{"compound": "amorphous GaZnO_x (Ga/Zn = 1/2)", "system": "O atom (bonded to 2 Ga and 1 Zn at 1.83 to 2.11 Å), quenched, defect-free, sample ID 5", "method": "HSE06 on r²SCAN geometries", "remark": "such values missed their lab check; a learned potential made the glass", "C_Q(¹⁷O) [MHz]": 4.86}
{"compound": "reaction Ru(C6H6)(chd)* → Ru(cyclo[CH2CHCHCHCHCH])(C6H6)* + H* on Ru(10-15) precovered with 5.9 CO per nm²", "system": "1.69 nm² cell, chd: 1,3-cyclohexadiene", "method": "RPBE//rev-vdW-DF2", "remark": "the clean surface's value is doubtful", "ETS(covered) − ETS(clean), both relative to the gas phase [eV]": 1.33}
{"compound": "a-In–Ga–Zn–O with cation ratio In:Ga:Zn = 3:2:1", "system": "H atom (neighbours In at 1.75 Å (which has 4 O), In at 1.88 Å (4 O); nearest O at 2.48 and 2.73 Å; H at 2.13 Å) at an O vacancy holding two H (charge 0; as two H on metals; the missing O was bonded to 3 In and 1 Ga; nearest metals In at 2.1 Å, Ga at 2.2 Å, In at 2.4 Å, In at 2.4 Å and Ga at 3.7 Å)", "method": "HSE06 on r²SCAN geometries", "remark": "such values missed their lab check, which had only other elements; a learned potential made the glass", "²H C_Q [MHz]": 0.086, "EFG asymmetry parameter η": 0.13}
{"compound": "Y2Si2O7 (amorphous)", "system": "reaction Si-O + HF → Si-F + H-O of one molecule with one Si-O bond, for cleavage of an individual 1.57 Å Si–O bond chosen for a low-lying transition state, target Si bearing 4 O, departing O shared by 1 Si and 2 Y at 125° and 140° to that bond", "method": "r²SCAN+rVV10", "remark": "this method missed its lab check on reaction energies; a learned potential made the glass; other bonds change too; the search is unsure in glasses with a metal; the attacked bond doesn't fully break", "energy of reaction from the separated gas molecule and glass, negative when energetically favored [eV]": -0.44}
{"compound": "wurtzite AlN", "space_group": "P63mc", "system": "O on N's site next to Ti on Al's site, charge +1, spin 1/2, about Cs symmetry, nucleus: Al with 4 N at 1.89 to 1.90 Å, 3.18 Å from the atom with the most spin, mean of 2 alike", "method": "PBEsol on HSE06 geometries", "aluminum-27 nuclear quadrupole coupling eQV_zz/h [MHz]": 1.26, "N↑ − N↓ in the atom's Voronoi cell [electrons]": 0.006}
{"compound": "m-zirconia", "system": "defect pair of Cl incorporated on the O sublattice and a missing O atom, charge +2, spin 1/2, on the O site with 3 Zr at a mean 2.09 Å and the O site with 3 Zr at a mean 2.09 Å, about C1 symmetry, nucleus: Zr with 6 O at 2.05 to 2.27 Å, with the most spin", "method": "r²SCAN on HSE06 geometries", "remark": "hardly checked against measurements for such a metal; the orbital term is left out, and may be large; the isotropic part lacks core polarization; in a test radical the isotropic part was over 25% off the all-electron value", "⁹¹Zr dipolar hyperfine term T (A∥ = a_iso + 2T) [MHz]": -12.2}
{"compound": "antipolar orthorhombic (Pbca) HfO2 with Gd on 12.5% of the cation sites and compensating vacancies on 3.12% of the O sites", "system": "clamped to the polar phase's (001) plane at 0% biaxial strain, in its own lowest orientation, one quasi-random Hf28Gd4O62 cell", "method": "HSE06 on r²SCAN+rVV10 geometries", "remark": "not checked against measurements; 4f levels left out", "highest occupied state relative to that of the polar Pca2_1 film (anion alignment) [eV]": -0.05, "conduction-band offset relative to the polar Pca21 film (anion-aligned) [eV]": -0.03}
{"compound": "amorphous In-Ga-Zn oxide (In:Ga:Zn = 2:3:1)", "system": "O atom (bonded to 2 In and 1 Ga; 3.72 Å from the defect) at interstitial H (charge -1; as H on metal; nearest metals Ga at 1.5 Å, Ga at 2.4 Å, Ga at 2.8 Å, Ga at 3.1 Å and Ga at 3.3 Å)", "method": "r²SCAN", "remark": "such values missed their lab check; a learned potential made the glass; usually not the lowest form at this charge; includes a lasting rearrangement of the glass", "C_Q(¹⁷O) [MHz]": 6.07, "EFG asymmetry parameter η": 0.55}